| compound | space group | case | method | remark | result |
|---|---|---|---|---|---|
| TiMo2AlC2 MAX phase | - | rhenium substitutional on molybdenum (Re_Mo), 1/16 substitution | r2SCAN | - | average DOS within approximately ±0.4 eV of the Fermi level 0.431 states/eV per atom |
| GeCu2O4 | Fddd, no. 70 | phosphorus substitutional on germanium (P_Ge), 1/4 substitution | HSE06 | not the ground state | average DOS within approximately ±0.4 eV of the Fermi level 0.157 states/eV per atom; near-E_F spin polarization -99.98 %; net spin magnetic moment per cell 7 Bohr magnetons; largest atomic spin magnetic moment 0.690 Bohr magnetons |
| K3ZrNb2O9 | P-3m1, no. 164 | - | r2SCAN | - | average DOS within approximately ±0.4 eV of the Fermi level 0.391 states/eV per atom |
| Pd12InSb3 | P4/mmm, no. 123 | - | SOGGA | - | average DOS within approximately ±0.4 eV of the Fermi level 0.451 states/eV per atom |
| Ti12Al4C7P | P-3m1, no. 164 | middle dopant pair | r2SCAN+D3(BJ)-ATM | - | average DOS within approximately ±0.4 eV of the Fermi level 0.342 states/eV per atom |
| WAl5 | P6322, no. 182 | rhenium substitutional on aluminum (Re_Al) (site 2 of 3), dopant: Re, 10% | HSE06 | - | average DOS within approximately ±0.4 eV of the Fermi level 0.260 states/eV per atom |
| BaCuO2 | P3121, no. 152 | - | OFR2 | - | average DOS within approximately ±0.4 eV of the Fermi level 0.548 states/eV per atom |
| GeP | R-3m, no. 166 | - | rev-vdW-DF2 | - | average DOS within approximately ±0.4 eV of the Fermi level 0.080 states/eV per atom |
| Sr2Bi3 | C2/m | Ge substituting for Bi (9-fold site), 1 in 15 | HSE06 | - | average DOS within approximately ±0.4 eV of the Fermi level 0.340 states/eV per atom |
| Ba8Rh3Ag | R-3m | - | optB88-vdW | - | average DOS within approximately ±0.4 eV of the Fermi level 0.634 states/eV per atom |
| Ti8CN4 | P-4m2, no. 115 | hafnium substitutional on titanium (Hf_Ti) (site 4 of 4), 1/16 substitution | vdW-DF-C09 | - | average DOS within approximately ±0.4 eV of the Fermi level 0.517 states/eV per atom |
| PtNi5Sn2 | I4/mmm, no. 139 | - | r2SCAN+SOC | - | average DOS within approximately ±0.4 eV of the Fermi level 0.684 states/eV per atom |
| W3VS4Te4 | P3m1, no. 156 | selenium substitutional on tellurium (Se_Te) (site 2 of 4), 1/16 substitution | HSE06+D3(BJ) | - | average DOS within approximately ±0.4 eV of the Fermi level 0.071 states/eV per atom; near-E_F spin polarization -34.24 %; net spin magnetic moment per cell 3.906 Bohr magnetons; largest atomic spin magnetic moment 1.216 Bohr magnetons |
| WPt6In | P4/mmm | Ga substituting for In, 1 in 4 | HSE06 | - | average DOS within approximately ±0.4 eV of the Fermi level 0.475 states/eV per atom |
| MgAg5Zn | P4/mmm, no. 123 | neutral magnesium interstitial (Mg_i), 28-atom host supercell | SCAN | - | average DOS within approximately ±0.4 eV of the Fermi level 0.285 states/eV per atom |
| La2YSn | P4/mmm, no. 123 | - | HSE06 | - | average DOS within approximately ±0.4 eV of the Fermi level 0.983 states/eV per atom |
| Ca6Mg6Pd11AuGa12 | P31m | - | HSE06 | - | average DOS within approximately ±0.4 eV of the Fermi level 0.352 states/eV per atom |
| Au3Cu7 | P-1 | - | PBEsol | - | average DOS within approximately ±0.4 eV of the Fermi level 0.289 states/eV per atom |
| Ca4Cu | Pm-3m, no. 221 | lithium substitutional on copper (Li_Cu), 1/8 substitution | PBEsol | - | average DOS within approximately ±0.4 eV of the Fermi level 1.067 states/eV per atom |
| Y6GaTe5 | C2/m, no. 12 | - | MS1 | - | average DOS within approximately ±0.4 eV of the Fermi level 0.422 states/eV per atom |
| Pt2NiGa | P4/mmm | Al substituting for Ga, 1 in 8 | r2SCAN | - | average DOS within approximately ±0.4 eV of the Fermi level 0.527 states/eV per atom; near-E_F spin polarization -46.55 %; largest atomic spin magnetic moment 0.714 Bohr magnetons |
| Ni3AuO | Pm-3m, no. 221 | - | LDA | - | average DOS within approximately ±0.4 eV of the Fermi level 1.467 states/eV per atom |
| TiAu4Zn3 | P4/mmm, no. 123 | - | HISS | - | average DOS within approximately ±0.4 eV of the Fermi level 0.352 states/eV per atom |
| eta-carbide-type Ti3Cu3O | - | fluorine substitutional on oxygen (F_O), 1/4 substitution | PBEsol | doubtful: the average over energy may be far from the value at the Fermi level itself, and can even change the other way | average DOS within approximately ±0.4 eV of the Fermi level 0.934 states/eV per atom |